DFT results

[DFT (r2SCAN)] wz-Zn0.67Mg0.33O with 6.25% of the O sites vacant and no compensating defects, fully relaxed Zn32Mg16O45 supercell, one special quasi-random structure (remark: not checked against measurements): lattice constant a = 3.217 Å, lattice constant c = 5.111 Å
[transition-state theory on r2SCAN+rVV10] pristine Ru(0001), (1,3-cyclohexadiene)(p-cymene)ruthenium adsorbed on a full inhibitor layer of acetylacetone (enol) (bound by Hacac → C5H7O2* + ½ H2; 2.5 per nm²), surface cell area 1.57 nm², p = 10 Pa (remark: not checked against measurements; with estimated vibrations): log10 of the equilibrium fractional coverage by the intact molecule, ignoring reactions (250 °C) = -5.8
[B3LYP-D4/C-PCM] second transition state in the aqueous cleavage of the Si-Si bond of Si(OH)3-SiH3 (a cluster model of silicon) by water, 4 further explicit waters, in pure water, associative path; at this point: Si-Si breaks and 2 H transfers: Si-Si distance (bond to the leaving group) = 3.077 Å, magnitude of the imaginary frequency = 130 cm-1
[transition-state theory on r2SCAN+rVV10] non-crystalline HfO2 with 6.7 surface OH groups per square nanometer, reaction O-H* + HfCp(NMe2)3 → O-Hf(C5H5)(NMe2)2* + HNMe2 (HfCp(NMe2)3 = (cyclopentadienyl)tris(dimethylamido)hafnium) at a full inhibitor layer of butanoic acid (bound by nPrCOOH + OH* → C4H7O2* + H2O; 5.0 per nm²), surface cell area 1.19 nm², p = 10 Pa (remark: not checked against measurements; from a constrained structure, not a true saddle; one patch of a glass that a learned potential made; the final products' energy is unknown; with estimated vibrations): log10 of the net rate per site in s⁻¹, ignoring competing reactions (150 °C) = -100.0, log10 of the net rate per site in s⁻¹, ignoring competing reactions (250 °C) = -82.2, log10 of the net rate per site in s⁻¹, ignoring competing reactions (350 °C) = -70.2
[r2SCAN+rVV10] Sn/1T-TiS2 monolayer with one upper-face S monovacancy (one Sn atom, no substrate), initial adsorption site, atom arriving from below: Bader charge of Sn = 1.09 e, shortest Sn-S distance = 2.57 Å, shortest Sn-Ti distance = 3.16 Å
[DFT (PBEsol)] single carbon atom on the (110) face of molybdenum (remark: not checked against measurements): adsorption energy from the free atom (negative if bound) = -8.480 eV
[r2SCAN+rVV10] zero-bias junction of w-AlN(0001) with O-terminated RuO2(100) on both sides, 8 cation planes thick, rutile RuO2 strained to fit the film, single domain, planes counted from the interface that the polarization points away from (remark: not checked against measurements; an electrode reconstructed; an interface reacted): mean cation Bader charge in cation plane 7 = 2.40 e, mean cation Bader charge in cation plane 8 = 2.39 e
[LAK on r2SCAN geometries] SiGe (F-43m) with Sb replacing 3.12% of the Si atoms (7.3×10²⁰ cm⁻³), non-SOC calculation, ordered alloy host at its undoped r2SCAN lattice constants, periodic neutral impurity array (remark: not checked against measurements): band velocity relative to the undoped band's (corrected for the array's band folding, at the Fermi surface) = 0.98, spectral weight kept by the unfolded band (at the Fermi surface) = 91 %, share of the band on Sb (at the Fermi surface) = 6.0 %, share of the band on the replaced atom before doping (at the Fermi surface) = 1.5 %
[RPBE//rev-vdW-DF2] reaction Sc(acac)* → Sc(CH3C(O)CHC(CH2)O)* + H* on Al/Sc-terminated Al3Sc(111), acac: acetylacetonate (remark: this method puts whole depositions too far uphill): reaction energy (each species adsorbed separately) = 0.51 eV
[ωB97X-D3(BJ)] gaseous GaMe2(OPh)⁺, doublet, cation of: dimethyl(phenoxo)gallium: Ga-C distance (center to ligand) = 1.925 Å, Ga-O distance = 1.957 Å, C-Ga-C angle = 148 degrees, smallest C-Ga-O angle = 104 degrees, largest C-Ga-O angle = 108 degrees
[harmonic transition-state theory on optB88-vdW//rev-vdW-DF2] CH3Cl* → CH3* + Cl* on N/Ti-terminated TiN(100) (remark: the same calculation in rev-vdW-DF2 missed its lab check on barriers; a structure isn't fully relaxed): log10 of the forward rate constant in s⁻¹ (200 °C) = 11.2, log10 of the forward rate constant in s⁻¹ (300 °C) = 11.7, log10 of the forward rate constant in s⁻¹ (400 °C) = 12.0, log10 of the backward rate constant in s⁻¹ (300 °C, per site at unit coverages) = -2.8, log10 of the reaction probability per collision from the gas (300 °C) = 0.0
[DFT (r2SCAN)] amorphous 1:1:2 indium-gallium-zinc oxide, O atom (bonded to 2 In and 2 Zn; 3.85 Å from the defect) at an O vacancy holding two H (charge 0; as two H on metals; the missing O was bonded to 1 In and 3 Zn; nearest metals Zn at 1.8 Å, In at 2.1 Å, Zn at 2.1 Å, Zn at 2.6 Å and Zn at 3.5 Å) (remark: not checked against measurements; a learned potential made the glass; with the core hole its sign may differ): initial-state O 1s binding-energy shift (relative to its element's mean in the defect-free film) = -0.20 eV, initial-state O 1s binding-energy shift (relative to the same atom without the defect) = -0.02 eV